DFT results

| compound | space group | system | functional | density of electronic states g(E) within roughly 0.2 eV on either side of the Fermi level [states/eV per atom] |
|---|---|---|---|---|
| Li3MoI6 | No. 225 | 15 GPa | rSCAN | 0.535 |